{"formula": "barium niobium oxide BaNb5O13", "sg": "Pbcm", "xc": "DFT-r2SCAN", "field gradient Vzz (Ba) [×10²¹ V/m²]": -18.0, "field gradient's asymmetry (Ba)": 0.94, "quadrupole coupling size (Ba) [MHz]": 103, "highest NQR line (Ba) [MHz]": 58.5}
{"formula": "intermetallic BaCa2LaPd", "sg": "P4/mmm", "xc": "DFT-r2SCAN", "field gradient Vzz (Ba) [×10²¹ V/m²]": 1.61, "field gradient's asymmetry (Ba)": 0.00, "quadrupole coupling size (Ba) [MHz]": 9.18, "highest NQR line (Ba) [MHz]": 4.59, "field gradient Vzz (Ca) [×10²¹ V/m²]": -4.96, "field gradient's asymmetry (Ca)": 0.12}
{"formula": "AuLaOTe", "sg": "Cmme", "xc": "DFT-r2SCAN", "field gradient Vzz (La) [×10²¹ V/m²]": 11.5, "field gradient's asymmetry (La)": 0.47, "quadrupole coupling size (La) [MHz]": 57.5, "highest NQR line (La) [MHz]": 12.0, "field gradient Vzz (O) [×10²¹ V/m²]": -0.34, "field gradient's asymmetry (O)": 0.75}
{"formula": "yttrium cobalt cadmium carbide Y2CoCdC", "sg": "P4/mmm", "xc": "DFT-r2SCAN", "field gradient Vzz (Cd) [×10²¹ V/m²]": -2.66, "field gradient's asymmetry (Cd)": 0.00, "field gradient Vzz (C) [×10²¹ V/m²]": -2.46, "field gradient's asymmetry (C)": 0.00}
{"formula": "RbMnInI4", "sg": "P21/m", "xc": "r2SCAN+U+rVV10", "field gradient Vzz (Rb) [×10²¹ V/m²]": -2.15, "field gradient's asymmetry (Rb)": 0.47, "quadrupole coupling size (Rb) [MHz]": 6.93, "highest NQR line (Rb) [MHz]": 3.59, "field gradient Vzz (Mn) [×10²¹ V/m²]": 1.39, "field gradient's asymmetry (Mn)": 0.58}
{"formula": "calcium cobalt titanium oxide Ca2CoTiO6", "sg": "P21/c", "xc": "r2SCAN+U", "field gradient Vzz (Ca) [×10²¹ V/m²]": -2.03, "field gradient's asymmetry (Ca)": 0.79, "quadrupole coupling size (Ca) [MHz]": 2.01, "highest NQR line (Ca) [MHz]": 0.402, "field gradient Vzz (Co) [×10²¹ V/m²]": 13.3, "field gradient's asymmetry (Co)": 0.27}
{"formula": "intermetallic V6Mo5Ni", "sg": "Immm", "xc": "DFT-r2SCAN", "field gradient Vzz (Ni) [×10²¹ V/m²]": -0.84, "field gradient's asymmetry (Ni)": 0.83, "quadrupole coupling size (Ni) [MHz]": 3.29, "highest NQR line (Ni) [MHz]": 1.82}
{"formula": "scandium ruthenium aluminum silicide Sc3RuAl3Si2", "sg": "P-62m", "xc": "DFT-r2SCAN", "field gradient Vzz (Si) [×10²¹ V/m²]": -1.67, "field gradient's asymmetry (Si)": 0.00}